Computed values

CaZrGe2O7 (C2)
functional: GGA-PBEsol
V/N: 13 Å³/atom

chalcopyrite ZnSnN2, N-site Se, 1 out of 16
functional: r2SCAN+D3(BJ)-ATM
substitutional energy: 1.2 eV

NpAl4 (Imma), (100) facet, film thickness 4.4 Å
functional: SOGGA
remark: not the ground state
work function: 3.7 eV

KIn5S8 (C2/m), neutral In vacancy defect (site 3 of 3), 28 atoms per supercell
functional: HSE
total spin magnetic moment of the cell: 1 μB

Ga7P2As2Sb3 (Cm), neutral Sb vacancy (site 1 of 3), 42-atom cell
functional: r²SCAN
calculated highest occupied to lowest unoccupied eigenvalue gap: 0.000 eV

Zr2Ti3Ge4 (P21/c), (010) surface, 10.3 Å film
functional: DFT-LDA
near-Fermi-level density of states (DOS, window half-width ≈ 0.2 eV): 0.817 states/eV per atom

MnFe2Al3 (P4/mmm), (101) surface, 10.8 Å film
functional: GGA-PBEsol
near-Fermi-level density of states (DOS, window half-width ≈ 0.2 eV): 0.770 states/eV per atom
highest spin magnetic moment among all atomic sites: 2.576 μB

K2MnHgCl6 (P-1)
functional: GAM
remark: not the ground state
highest spin magnetic moment among all atomic sites: 4.534 μB

ordered Sr2Mg0.5Zn0.5Sb2 (Cm)
functional: GGA-PBEsol
remark: doubtful
average electronic part of the relative permittivity: 11.61
n∞ (orientational average): 3.407

LaPt, slab model of the (110) surface, ≈13 Å thick, La → Sc substitution at the outermost La sites
functional: PBEsol+U
work function: 4.1 eV

Mg2RhAl3 (R-3m), Rh-site Ir, 25% Ir doping
functional: LDA (VWN)
near-Fermi-level density of states (DOS, window half-width ≈ 0.4 eV): 0.359 states/eV per atom

GaS (R-3m), S-site vanadium, 12.5% V doping
functional: r2SCAN+D3(BJ)
remark: doubtful: the moment doesn't fit the electron count, so bands are partly filled on this k-mesh
total spin magnetic moment of the cell: 2.44 μB
highest spin magnetic moment among all atomic sites: 2.333 μB

ordered Hg0.4Zn0.6Te (Cm), neutral Hg-on-Te antisite (site 3 of 5), vs. pure elements, 30 atoms/cell
functional: HSE
remark: doubtful: it includes the strain energy of another functional's geometry
formation energy E_f: 3.5 eV

La3NbO7 (C2221), Nb-site W, 1 out of 4
functional: GAM
remark: doubtful: it includes the strain energy of another functional's geometry
substitutional energy: 3.0 eV

GaAl4B3N8 (Cm), neutral Ga-on-Al antisite (site 4 of 4), 32-atom cell
functional: r2SCAN+D4
calculated largest energy gap near the Fermi level: 4.660 eV
calculated highest occupied to lowest unoccupied eigenvalue gap: 4.660 eV

Rb2CoO3 (Cmce), (001) facet, film thickness 13.0 Å
functional: r²SCAN
remark: not the ground state; doubtful: the cells may be in different spin or electronic states, so their differences needn't come from the stated change
EA: 2.9 eV

ScSbSe (P4/nmm), (110) facet, film thickness 5.4 Å
functional: DFT-LDA
remark: doubtful: it includes the strain energy of another functional's geometry
surface energy: 0.6 J m⁻²

VNiPtSi3 (I212121)
functional: r²SCAN
formation energy from the elements: -0.4 eV/atom

Ti3TaMo8 (Immm), (001) facet, film thickness 9.5 Å
functional: SG4
near-Fermi-level density of states (DOS, window half-width ≈ 0.2 eV): 1.035 states/eV per atom

TaWCr2 (Fm-3m), (110) facet, film thickness 8.6 Å
functional: r²SCAN
average nearest-neighbor distance: 2.554 Å
slab thickness d between the centres of the outermost atoms: 6.494 Å
minimum interatomic distance: 2.530 Å

Au5Cu (Amm2), (010) facet, film thickness 7.1 Å
functional: GGA-PBEsol
work function: 5.0 eV

NiBiTe (P3m1), (11-20) facet, film thickness 12.0 Å
functional: r²SCAN
near-Fermi-level density of states (DOS, window half-width ≈ 0.2 eV): 0.381 states/eV per atom

Au4Ag3Al (P4/mmm), (110) facet, film thickness 10.5 Å
functional: HSE
work function: 4.5 eV

NbRhPtCu (I-4m2), (100) facet, film thickness 5.9 Å
functional: vdW-DF3-opt1
work function: 4.9 eV

TiPt2 (Immm)
functional: GGA-PBEsol
remark: without LO-TO splitting
highest Γ-point phonon frequency: 228 cm-1

Y3RhGa3Sn2 (P-62m)
functional: DFT-LDA
near-Fermi-level density of states (DOS, window half-width ≈ 0.2 eV): 0.343 states/eV per atom

Fr2Zn2Te3 (C2/m), (010) facet, film thickness 8.9 Å
functional: HSE12s
remark: doubtful: the cells may differ in a second way, such as a distortion that only some of them made, so their differences needn't come from the stated change
ionization potential: 4.9 eV

Pt2Ge (P31m), Rh substituting for Ge (site 1 of 2), 1 in 9
functional: DFT-LDA
near-Fermi-level density of states (DOS, window half-width ≈ 0.4 eV): 0.535 states/eV per atom

CaV2O6 (C2/m), Te substituting for V, 16.7% Te
functional: GGA-PBEsol
unit-cell parameter a: 10.25 Å
lattice constant b: 3.684 Å
lattice parameter c: 7.226 Å
⟨dNN⟩ (dopant site, 5-fold coordination): 1.982 Å
relative variation of the volume per atom: 1.631 %

Mn2PAs (Pmn21), neutral P-on-Mn antisite (site 2 of 2), 32-atom cell
functional: GGA-PBEsol
near-Fermi-level density of states (DOS, window half-width ≈ 0.4 eV): 0.641 states/eV per atom
spin polarization near EF: -30.27 %
total spin magnetic moment of the cell: 17.83 μB
highest spin magnetic moment among all atomic sites: 1.971 μB

Lu2ZrO5 (Cmcm)
functional: SevenNet-l3i5 (machine-learned potential)
remark: without LO-TO splitting
highest Γ-point phonon frequency: 699 cm-1

Ti3Ge2 (P4/mbm), neutral Ge-on-Ti antisite (4-fold site), 30-atom supercell, Ge-rich conditions
functional: OFR2
remark: doubtful: it includes the strain energy of another functional's geometry
formation energy E_f: 0.8 eV